Computed values

Crystal & Symmetry & Theory & Result \\
\hline
Ac1 Ba1 Cr1 O4 & I4mm & r2SCAN+U & electric field gradient (EFG) V$_{zz}$ at barium nuclei -1.60 ×10²¹ V/m²; asymmetry parameter η of the Ba EFG tensor 0.02; Ba quadrupolar coupling magnitude 9.16 MHz; highest NQR transition frequency for Ba 4.58 MHz; electric field gradient (EFG) V$_{zz}$ at chromium nuclei 1.19 ×10²¹ V/m²; asymmetry parameter η of the Cr EFG tensor 0.02 \\
AgInW2O8 & C2/c & r2SCAN shifted to the HSE06 gap & refractive index n along [010] at λ = 589 nm 2.23; refractive index at 589 nm at 5° to the c axis 2.31; 589 nm index of refraction with vibration direction approximately normal to (100) 2.41 \\
Ba2 Cd1 Np1 S5 & Cmc2$_1$ & r2SCAN+rVV10 & m$_e$* along a 5.7 mₑ; electron effective mass along [001] 22 mₑ; electron m* (∥ b) 40 mₑ \\
Al6 Hf1 Li1 & P4/mmm & r2SCAN & average partial charge on lithium by Bader partitioning 0.85 e; average partial charge on hafnium by Bader partitioning 0.71 e; average partial charge on aluminum by Bader partitioning -0.26 e \\
LaRh6SiAs3 & P-6m2 & r2SCAN & resistivity–mean free path product along the worst axis 17.7 ×10⁻¹⁶ Ω m² \\
B1 Ga1 Nb1 Ta1 & P$\bar{3}$m1 & r2SCAN & DOS at E$_F$ with SOC 0.23 per eV per atom \\
La1 Pt5 Sb1 & R$\bar{3}$ & r2SCAN & average volume per atom 18.8 Å³/atom \\
TiRhIrZn & F-43m & r2SCAN & colour parameter L* 75; CIELAB a* (+ red, − green) 4; CIE 1976 b* coordinate -2; C* (CIELAB color) 5 \\